Calculated properties

When CCHCHC(O)CHC(ads) on Mo(110) is calculated with optB88-vdW//rev-vdW-DF2 (remark: the same calculation in rev-vdW-DF2 missed its lab check), the formation energy (gas-phase references: CH$_{4}$, H$_{2}$O, H$_{2}$) is 4.29 eV.
When the $\mathrm{Mn_{Ga}}$ defect in beta-Ga$_{2}$O$_{3}$ (Wyckoff letter i, multiplicity 4, bonded to 6 O, mean bond length 2.00 Å) is calculated with DFT-HSE06 (remark: this method missed its lab check on levels), the zero-phonon transition energy for hole capture by the q = 0 defect is 2.14 eV, the d$_{FC}$ (hole capture, initial charge state 0) is 1.17 eV, the avg. phonon energy (h⁺ capture at q = 0) is 64 meV, the Huang–Rhys factor (lower bound) for hole capture in the 0 charge state is 18.3, the classical barrier for nonradiative hole capture in charge state 0 is 0.20 eV and the emission peak energy for radiative hole capture in charge state 0 is 0.98 eV.
We ran transition-state theory on rev-vdW-DF2//r²SCAN+rVV10 on the reaction OH* + HCOOH → O2CH* + H2O on amorphous HfO2 with 6.7 OH per nm² (1.19 nm² cell, gas at 10 Pa) (remark: not checked against measurements; an upper limit; one patch of a glass that a learned potential made) and found that its Arrhenius activation energy for product desorption into the gas phase at 250 °C is 0.92 eV and its log10(k$_{des}$/s⁻¹) of the gaseous product at 250 °C is 8.1.
We ran unimolecular rate theory on ωB97M-V//PBE0-D3(BJ) on gaseous CoCp2 (10 Pa in 100 Pa of N2) (remark: this method missed its lab check on main-group rates; unsure, as CCSD(T) disagrees; a ground state's spin is unsure) and found that its upper bound on the total one-step unimolecular decomposition rate constant, as log10(k/s⁻¹), at 100 °C is -28.5, its upper bound on the total one-step unimolecular decomposition rate constant, as log10(k/s⁻¹), at 200 °C is -18.3, its upper bound on the total one-step unimolecular decomposition rate constant, as log10(k/s⁻¹), at 300 °C is -11.6, its upper bound on the total one-step unimolecular decomposition rate constant, as log10(k/s⁻¹), at 400 °C is -6.9 and its temperature at which the upper bound on the total single-step unimolecular decomposition rate constant reaches 0.01 s⁻¹ is 550 °C.
When the reaction CH3* + H* → CH4(g) (recombinative desorption) at two neighbouring top atoms (B-CH3 and Ga-H) on otherwise H-covered GaN(0001) (H on three top atoms in four, 1.05 nm² cell) is calculated with r²SCAN+rVV10 (remark: not checked against measurements), the reaction energy to the separated products is 1.48 eV, the E$_{rxn}$, adsorbed final state, no desorption is 1.17 eV and the product desorption energy is 0.31 eV.
When HF-mediated Ge–O bond cleavage of GeH$_{3}$-OH in water (with 3 extra explicit water molecules and 1 M etchant, via an associative route) is calculated with r²SCAN-D4/SMD//B3LYP-D4 (remark: this method missed its lab check), the Gibbs energy of activation at 25 °C taken as the largest increase from the reactants or any preceding minimum is 53.7 kJ mol⁻¹ and the common logarithm of the transition-state theory (TST) rate per bond per second in 1 molar etchant at 25 °C is 3.4.
When the initial uptake of SiCl4 with no inhibitor on bare Si0.5Ge0.5(100), with buckled dimers (p(2×2)) versus amorphous SiO2 with 4.1 OH per nm² (precursor partial pressure 10 Pa) is calculated with transition-state theory on optB88-vdW//r²SCAN+rVV10 (no better than guessing on published processes) (remark: r2SCAN+rVV10 missed its lab check on sticking probabilities; first steps on ideal surfaces, not a film's selectivity; one patch of a glass that a learned potential made; the limits are for a further step that takes 1 s or no time; the reference surface relaxed to a lower form; the slab has a lower form; this approach missed its lab check on selectivity; uptake on bare SiGe is rough), the lower-bound Δlog₁₀(uptake rate) at 500 °C (bare SiGe minus SiO$_{2}$) is 3.8, the lower-bound Δlog₁₀(uptake rate) at 600 °C (bare SiGe minus SiO$_{2}$) is 2.1, the upper bound of the log10 uptake rate on bare SiGe relative to SiO$_{2}$ at 500 °C is 5.0 and the upper bound of the log10 uptake rate on bare SiGe relative to SiO$_{2}$ at 600 °C is 4.7.
When the homogeneous gas-phase protolytic reaction between TaBr$_{5}$ and CH$_{3}$OH producing Ta(CH$_{3}$O)Br$_{4}$ and HBr is calculated with PW6B95-D3(BJ)//ωB97X-D3(BJ) (remark: the same calculation in ωB97M-V missed its lab check on activation energies), the H(TS) − H(separated reactants) at 298 K on the singlet (S = 0) surface is -6.3 kJ mol⁻¹.
We ran ωB97M-V//ωB97X-D3(BJ) on the gas-phase reaction CoCp(CO) + HOSiH2OSiH2OH → CoH(OSiH2OSiH2OH)Cp(CO) (second reactant: a molecular model of a pair of neighbouring silanols; surface modeled: silica) and found that its Eckart transmission coefficient at 100 °C for the highest-energy transition state of the singlet path is 2.9, its Eckart transmission coefficient at 200 °C for the highest-energy transition state of the singlet path is 1.9, its Eckart transmission coefficient at 300 °C for the highest-energy transition state of the singlet path is 1.5 and its Eckart transmission coefficient at 400 °C for the highest-energy transition state of the singlet path is 1.3.
We ran DFT-PBEsol on Cu diffusion along the Σ3(111)[1-10] symmetric tilt GB in fcc Al (remark: the same calculation in r2SCAN missed its lab check) and found that its substitutional copper energy relative to the most stable copper state there is 0.00 eV, its energy of the Cu_Al–V_Al pair relative to the most stable Cu state there is 0.68 eV and its relative energy of the Cu interstitial or interstitialcy, referenced to the most stable Cu state there is 1.28 eV.
We ran HSE06 + Boltzmann transport with a constant mean free path on SrNiGe2 (Cmcm) (r2SCAN structure, axes c < a < b) (remark: the same calculation in r2SCAN missed its lab check; a component's sign depends on the scattering that is assumed; so anisotropic that a polycrystal's value can lie far from the mean) and found that its normal Hall coefficient at 295 K (low field along a, negative for n-type conduction) is 3.19 ×10⁻¹⁰ m³/C, its low-field Hall coefficient R$_{0}$ for H ∥ b at T = 295 K is -0.351 ×10⁻¹⁰ m³/C, its 295 K low-field ordinary Hall coefficient (B along c, electrons negative, holes positive) is 0.673 ×10⁻¹⁰ m³/C and its ordinary Hall coefficient R$_{0}$ in the weak-field limit at 295 K, averaged over directions (negative for electron-like carriers) is 1.17 ×10⁻¹⁰ m³/C.
We ran r²SCAN+SOC on L12 Pt$_{3}$Ga (Pm-3m, #221) (r2SCAN-optimized geometry) (remark: the lattice has imaginary phonons at 295 K in one or more functionals) and found that its ⟨v$_{F}$⟩ is 3.87 ×10⁵ m/s.